1. antiparallel CdCl2-on-ZrSe2 bilayer along the AbC AcB → AbC BaC sliding path, atomic planes listed from the bottom, A/B/C for anions, layers strained to share one in-plane unit cell: LDA (remark: not checked against measurements) lattice constant 3.722 Å, change in the electrostatic potential step (vacuum above minus below) -58.1 mV, switchable 2D polarization (half the magnitude of the change in the vertical dipole per area) 0.257 pC/m, sliding barrier (out of AbC AcB stacking) 19.56 meV per unit cell, sliding barrier per area (out of AbC AcB stacking) 1.630 meV/Å², sliding barrier (out of AbC BaC stacking) 5.79 meV per unit cell
2. zinc-blende Si0.5Ge0.5, Co incorporated on the Si sublattice (Co_Si), an ordered alloy, charge -2, spin 3/2, about Td symmetry, nucleus: Si with 4 Ge at 2.39 to 2.40 Å, 7.86 Å from the atom with the most spin, mean of 12 alike: HSE (remark: the isotropic part lacks core polarization) isotropic ²⁹Si hyperfine coupling a -1.49 MHz, axial ²⁹Si hyperfine coupling b (A∥ = a + 2b) -0.22 MHz
3. Mg3CdTe4 in P-43m, interstitial Si, an ordered alloy: HSE (remark: a lower state may be missing; a charge may not be stable; this method missed its lab check on levels) zero phonon line (hole capture at charge 0) 1.43 eV, relaxation energy (hole capture at charge 0) 0.45 eV, mean phonon energy (hole capture at charge 0) 24 meV, lower bound on the Huang Rhys factor (hole capture at charge 0) 18.7, classical barrier to nonradiative capture (hole capture at charge 0) 0.54 eV, emission peak if radiative (hole capture at charge 0) 0.98 eV
4. trimolybdenum silicide in Pm-3n, interstitial Cl (Cl_i), lowest-energy site, Cl referenced to HCl with H2 as by-product: PBEsol on rescaled r2SCAN geometries (remark: not checked against measurements) solution energy (without zero-point energy) 8.10 eV, solution energy (with zero-point energy from r2SCAN) 8.12 eV
5. gaseous GeMe2(vinyl), name: dimethyl(vinyl)germanium: binary-encounter-Bethe (BEB) theory on G0W0 levels//ωB97X-D3(BJ) (remark: not checked against measurements) total electron-impact ionization cross section at 50 eV 15.5 Å², total electron-impact ionization cross section at 70 eV 15.9 Å², total electron-impact ionization cross section at 100 eV 15.1 Å², total electron-impact ionization cross section at 200 eV 11.5 Å², total electron-impact ionization cross section at 500 eV 6.56 Å², total electron-impact ionization cross section at 1000 eV 3.93 Å²
6. theta-alumina, Mg-Si pair (Mg_Al–Si_Al), charge -1, spin 1/2, on the Al site with 4 O at a mean 1.77 Å and the Al site with 6 O at a mean 1.93 Å, about C1 symmetry, nucleus: Al with 4 O at 1.77 to 1.82 Å, 2.56 Å from the atom with the most spin: HSE (remark: this charge is never the stable one; the isotropic part lacks core polarization) isotropic ²⁷Al hyperfine coupling a 132 MHz, axial ²⁷Al hyperfine coupling b (A∥ = a + 2b) 14.5 MHz
7. transition state of the gas-phase oxygen transfer RhH(PF3)3 + N2O → RhH(O)(PF3)3 + N2, singlet PES: ωB97X-D3(BJ) magnitude of the imaginary frequency 742 cm-1, Rh-N distance (additional bond between the two reactants) 3.93 Å, Rh-N Mayer bond order (additional bond between the two reactants) 0.12, total Hirshfeld charge on the first reactant's atoms 0.14 e
8. GaN(0001), with three Cl for every four top Ga atoms, etch step *GaCl + *N + HF(g) + HF(g) → *GaCl-F + *N-H + HF(g), where F is shared with Ga and Ga (HF splitting its H-F bond over GaCl and N, with a second HF as the proton's relay), at a site where one N atom starts bonded to Ga at 1.93, Ga at 1.94, Ga at 1.95, Ga at 1.98 Å, 1.05 nm² cell: RPBE//r2SCAN+rVV10 (remark: not checked against measurements; other bonds change too; the polar slab has an unscreened field; the product isn't quite the equation's) reaction energy (from the separated reactants to the separated products) 1.51 eV, reaction energy (from the separated reactants to the adsorbed products, before desorption) 1.89 eV
9. SiO2 on 4H-SiC(11-20), Si atom (bonded to 2 O at 1.62 to 1.68 Å, 1 C at 1.94 Å and 1 Si at 2.43 Å; 1.3 Å from the defect's centre; 0.6 Å into the amorphous SiO2 from the interface) at an O vacancy (charge 0; 0.6 Å into the amorphous SiO2 from the interface) in a stack: r2SCAN ΔSCF on HSE06 geometries (remark: atoms' shifts narrowly missed their lab check; one small model of the interface; the frozen core made Si's shifts 12% too large in test molecules) core-level Si 2p binding-energy shift (relative to the same atom without the defect) -0.68 eV
10. freestanding (210)-oriented antipolar Pbca HfO2 thin film with a thickness of 3 cation layers, clean slab, indexed to a 10.0 × 5.2 × 5.0 Å bulk cell: HSE06 on r2SCAN+rVV10 geometries (remark: not checked against measurements; it may have no barrier to the lower form; only metastable) magnitude of the difference between its faces' vacuum levels 0.28 eV
11. the aqueous cleavage of the Si-F bond of Si(OH)3-F by water, 6 further explicit waters, in pure water, associative path: ωB97M-V/SMD//B3LYP-D4 (remark: this method missed its lab check) Gibbs energy barrier at 25 °C (largest rise from the reactants or any minimum reached first) 67.9 kJ/mol, log10 of the Eyring rate per bond in s⁻¹ (25 °C, in pure water) 0.9
12. α-quartz silica in P3_221, interstitial B (B_i), spin magnetic moments of 0 and 1 μB in charge states +3 and +2, respectively: DD-r2SCAN (remark: one charge is never the lowest (negative U); an unsure charge correction) mass-weighted displacement ΔQ between the charge states (+3/+2) 5.16 amu^½ Å, largest displacement of an atom between the charge states (+3/+2) 0.80 Å
13. Cu4 cluster adsorbed on clean GaAs(110), lowest-energy isomer identified, without surface reaction: rev-vdW-DF2 (remark: the same calculation in r2SCAN+rVV10 missed its lab check; an atom lies within the surface; the intact adatom is only metastable; rests on an intact structure that is metastable against reacting with the surface) binding energy per atom against isolated adatoms (positive if bound) 0.68 eV
14. InGaZnO4 (amorphous), O atom (bonded to 1 In, 2 Ga and 1 Zn; 2.81 Å from the defect) at an O vacancy holding one H (charge -1; as H on metal; the missing O was bonded to 1 In, 1 Ga and 1 Zn; nearest metals Ga at 1.7 Å, Zn at 1.7 Å, In at 2.4 Å, Ga at 2.6 Å and In at 2.9 Å): r²SCAN (remark: such values missed their lab check; a learned potential made the glass; it may ionize in a larger cell; metals trap two of the electrons, and in HSE06 such forms are almost never as stable as charge +1; the sign means little, as η is near 1) quadrupole coupling C_Q of ¹⁷O 3.29 MHz, field-gradient asymmetry η 0.90
15. diamond-cubic germanium in Fd-3m, Si–vacancy pair (Si_Ge–Va_Ge), spin magnetic moments of 0 and 1 μB in charge states 0 and -1, respectively, metastable in charge state -1: DD-r2SCAN (remark: the spin is unsure; the pair isn't bound at some charges; depends on the cell's size) transition level above valence band (0/-1) 0.20 eV, transition level below conduction band (0/-1) 0.50 eV
16. fluorinated (-111) facet of m-ZrO2 carrying 18.0 F per square nanometre, ligand transfer F* + AlCl(CH3)2 → CH3* + AlFCl(CH3), which hands CH3 to a top Zr atom (originally bonded to 5 F and 3 O; already with 2 CH3 in place of as many F), 1.33 nm² supercell: r2SCAN+rVV10 (remark: the starting surface has a lower form; the surface is metastable, as it has a lower form) zero-point correction to the activation barrier (from the adsorbed state) 0.02 eV, zero-point correction to the transition-state energy (relative to the separated reactants) 0.07 eV, zero-point correction to the adsorption energy before reaction 0.05 eV